Computed values

* gadolinium lutetium oxide Gd₅Lu₃O₁₂ (R3̄, No. 148): DFT (r2SCAN) density 8.30 g/cm³, energy above competing phases 9 meV/atom, cohesive energy 7.12 eV/atom
* tantalum gold aluminum carbide Ta₂Au₂Al₂C (P3̄m1, No. 164): DFT (r2SCAN) density 12.63 g/cm³, energy above competing phases 89 meV/atom, cohesive energy 5.81 eV/atom, states at Fermi level 0.14 per eV per atom
* YCoGa intermetallic (Pnma, No. 62), (201) slab: DFT (r2SCAN) surface energy 1.47 J/m²
* silver zinc iridium oxide AgZn₂IrO₄ (P3̄m1, No. 164): DFT (r2SCAN) energy of formation -1.05 eV per atom
* Cd₂In₄Li₃NaS₁₀ (P2₁, No. 4), Ca incorporated on the In sublattice (CaIn): r²SCAN+rVV10, against HSE06's band edges defect's donor level, below the conduction-band bottom 2.12 eV, defect's acceptor level, above the valence-band top 1.07 eV, defect's deepest level, from the nearer band edge 1.07 eV
* cobalt germanide CoGe₂ (Fm3̄m, No. 225), dilute As solute: DFT (r2SCAN) heat of solution of As -0.15 eV, heat of solution of As at saturation 0.16 eV, change of volume by one atom of As 0.7 Å³, excess of the heat at saturation over that from the element 0.31 eV
* LiHgZn2AlS5 (P1): r²SCAN+rVV10 volume 20.4 Å³ per atom
* potassium niobium oxide KNbO₃ (P2₁/c, No. 14): DFT (PBEsol) shear modulus 20 GPa, Young's modulus 51 GPa
* Cd₂O₄Si (R3̄, No. 148): hybrid DFT (HSE06) theoretical least direct gap 3.35 eV, theoretical band gap with spin-orbit coupling 3.35 eV
* Hf4TaC4N (I4/m), (310) surface: DFT (r2SCAN) work function 3.26 eV
* titanium molybdenum nitride Ti₂Mo₂N₅ (C2/m, No. 12): DFT (r2SCAN) net moment 0.00 μB per atom
* CaPd₆Ag intermetallic (P4/mmm, No. 123), (101) slab: r²SCAN+rVV10 surface energy 1.61 J/m²
* NaY2S3 (P-3m1), (01-13) surface: DFT (r2SCAN) surface energy 0.61 J/m²
* LiBa2LuH4O2 (P4/mmm): DFT (r2SCAN) density 5.52 g/cm³, cohesive energy 4.11 eV/atom
* copper tantalum oxide CuTaO₃ (P2₁/c, No. 14), no spin: r²SCAN+U+rVV10 density 8.11 g/cm³
* AsCuLi₂S₄(001) (I4̄, No. 82): DFT (r2SCAN) surface energy 0.47 J/m²